At the RPBE level, the baddeleyite-type HfO$_2$ (010) surface (film 10.3 angstroms in thickness) (remark: doubtful: it includes the strain energy of another functional's geometry) shows a surface energy of 2.39 J/m².
At the PBE level, the (010) surface of beta-Ga2Se3 (Cc) (6.0 Å film) shows a surface energy of 0.30 J/m².